loss of one Cl atom from adsorbed SiClI3 to the Ni/Si-terminated NiSi(111) surface, leaving SiI3* and Cl* / RPBE//rev-vdW-DF2 (remark: the path may rise further; a lower path, on which other bonds change too, may exist; only an estimate, as no saddle converged; the reactant is unbound in this method, so this means little) / reaction barrier measured from the adsorbed reactant: 0.62 eV
surface reaction Al(CH3)2_ads → Al(CH3)_ads + CH3_ads at the Al/Ir-terminated (110) surface of IrAl / rev-vdW-DF2 (remark: this method missed its lab check) / reaction barrier measured from the adsorbed reactant: 0.22 eV
reaction Al(CH3CH(CH2)CH3)2(Me-amd)* → Al(CH3CH(CH2)CH3)(Me-amd)* + CH3CH(CH2)CH3* on Al-terminated RuAl(100), Me-amd: N,N'-dimethylacetamidinate / RPBE//rev-vdW-DF2 (remark: the reactant is unbound in this method, so this means little) / reaction barrier measured from the adsorbed reactant: 0.44 eV
CCHCHCH(C)O* fragmentation step giving CHCHC* + CCHO* on an Ir(211) slab / rev-vdW-DF2 (remark: this method missed its lab check) / reaction barrier measured from the adsorbed reactant: 0.69 eV
H-transfer step from adsorbed CH2C(C)O to the Mo(321) surface, CH2C(C)O* → CHC(C)O* + H* / r2SCAN+rVV10//rev-vdW-DF2 (remark: the same calculation in rev-vdW-DF2 missed its lab check) / reaction barrier measured from the adsorbed reactant: 0.50 eV
SiIN(C(CH3)(NCH(CH3)2))(CH(CH3)2)* dissociation on Si-terminated CoSi2(111) (forming SiN(C(CH3)(NCH(CH3)2))(CH(CH3)2)* + I*) / RPBE//rev-vdW-DF2 / reaction barrier measured from the adsorbed reactant: 0.63 eV
bond scission step NHN* → NH* + N* on the Mo/N-terminated (001) facet of β-Mo2N / optB88-vdW//rev-vdW-DF2 (remark: the same calculation in rev-vdW-DF2 missed its lab check) / reaction barrier measured from the adsorbed reactant: 0.99 eV
RuH(a) → Ru(a) + H(a) dissociation step on the Ru(0001) facet / optB88-vdW//rev-vdW-DF2 (remark: the same calculation in rev-vdW-DF2 missed its lab check) / reaction barrier measured from the adsorbed reactant: 0.16 eV
loss of one H atom from adsorbed CH2C to the Al/Rh-terminated RhAl(110) surface, leaving CHC* and H* / optB88-vdW//rev-vdW-DF2 (remark: the same calculation in rev-vdW-DF2 missed its lab check) / reaction barrier measured from the adsorbed reactant: 1.05 eV
MoO2Br* → MoO2* + Br* on the Si-terminated (10-11) surface of hexagonal MoSi2 / RPBE//rev-vdW-DF2 / reaction barrier measured from the adsorbed reactant: 0.69 eV
Rh–CH3C(O)CHC(CH2)O bond cleavage in adsorbed Rh(CH3C(O)CHC(CH2)O) on Rh(111), with both fragments staying adsorbed / optB88-vdW//rev-vdW-DF2 (remark: the same calculation in rev-vdW-DF2 missed its lab check) / reaction barrier measured from the adsorbed reactant: 0.71 eV
breakup of surface-bound Si2H6 into an adsorbed SiH3SiH2 fragment and one hydrogen adatom on the scandium/silicon-terminated (010) face of ScSi (c the shortest axis, b the longest) / RPBE//rev-vdW-DF2 / reaction barrier measured from the adsorbed reactant: 0.26 eV / Ea,app (from the gas-phase reactant): -0.70 eV
the reaction SiCl3OCH(CH3)2* → SiCl2OCH(CH3)2* + Cl* on Si-terminated C54-TiSi2(111) / optB88-vdW//rev-vdW-DF2 (remark: the same calculation in rev-vdW-DF2 missed its lab check) / reaction barrier measured from the adsorbed reactant: 0.75 eV / Ea,app (from the gas-phase reactant): 0.01 eV
loss of one Cl atom from adsorbed Al(CH3O)Cl2 to the surface, forming Al(CH3O)Cl* and Cl*, on Al-terminated Al3Ta(110) / RPBE//rev-vdW-DF2 (remark: the top lies below the separated reactants or products) / reaction barrier measured from the adsorbed reactant: 0.45 eV / Ea,app (from the gas-phase reactant): -1.40 eV